Calculated properties

Compound	System	Method	Remark	Transition level above valence band of Al0.25Ga0.75N (0/-2) [eV]	Transition level below conduction band of Al0.25Ga0.75N (0/-2) [eV]	Transition level above valence band of amorphous SiO2 (0/-2) [eV]	Transition level below conduction band of amorphous SiO2 (0/-2) [eV]
V_O near the interfaces of SiO₂ on polar-terminated Al₀.₂₅Ga₀.₇₅N	1.0 Å into the amorphous SiO2 from interface 1, the metal face, (0001), of Al0.25Ga0.75N against SiO2, at a site bonded to 1 Al + 1 Si	DFT-HSE06	one site in one model; one charge is only metastable; this method missed its lab check	3.97	-0.25	4.97	2.51